First-principles data

Compound & Symmetry & Theory & Computed band-gap energy [eV] \\
\hline
PtZrGe & F-43m & HSE06 & 1.58 \\